Q: What does hybrid DFT (HSE06) give for Sc4Sr3O9 (No. 166)?
A: The formation energy is -3.35 eV/atom.

Q: What does DFT-PBEsol give for V2HfSe4 (No. 74)?
A: The density of states within about 0.4 eV of the Fermi level is 0.530 states/eV per atom and the largest spin moment on one atom is 2.203 μB.

Q: What does r2SCANh+SOC give for Ag3VS3Se (R3m)?
A: The calculated band gap is 1.49 eV.

Task: estimate the DFT (r2SCAN) result for HgLiCsSe2 (No. 119).
Answer: volume 28.9 Å³/atom